Simulation summary

Sc2YN3 (Immm) / LDA (remark: doubtful: it includes the strain energy of another functional's geometry) / E_f: -2.17 eV atom⁻¹
tin carbide (P63mc) / PBE (remark: doubtful: it includes the strain energy of another functional's geometry) / E_f: 0.76 eV atom⁻¹
NbSSe (P-3m1) / PW91 (remark: doubtful: it includes the strain energy of another functional's geometry) / E_f: -0.98 eV atom⁻¹
VMoSe3Te (P3m1) / r2SCAN (remark: doubtful: it includes the strain energy of another functional's geometry) / E_f: -0.66 eV atom⁻¹
TiSnBa2O6 (Fm-3m) / r2SCAN / E_f: -2.94 eV atom⁻¹
SnZn3Fe2La2 (Cmcm) / PBE / E_f: -0.18 eV atom⁻¹
FeLa2CaO6 (R-3) / PBEsol / E_f: -2.79 eV atom⁻¹
kalsilite (AlKSiO4) (P63) / LDA (remark: doubtful: it includes the strain energy of another functional's geometry) / E_f: -3.03 eV atom⁻¹; vs lab value: formation enthalpy = -2114.5 kJ/mol (kalsilite, 298 K)